DFT results

When C8H10O8P2U in P21/c, #14 (300 K) is calculated with r²SCAN+rVV10, the κ_ph is 1.2 W/(m K), the κ_L (isotopically pure) is 1.2 W/(m K), the lattice thermal conductivity including grain-boundary scattering (100 nm grains) is 1.1 W/(m K), the lattice contribution to the thermal diffusivity is 0.69 mm²/s, the volumetric heat capacity at constant volume is 1.72 MJ/(m³ K) and the heat-capacity-weighted anharmonic phonon linewidth as a percentage of frequency is 6.7. We ran r²SCAN+rVV10 on Cl8 K2 Mg3 in C2/m, #12 and found that its mean vibrational wavenumber of the K sublattice is 119 cm⁻¹, its mean vibrational wavenumber of the Mg sublattice is 239 cm⁻¹ and its mean vibrational wavenumber of the Cl sublattice is 164 cm⁻¹.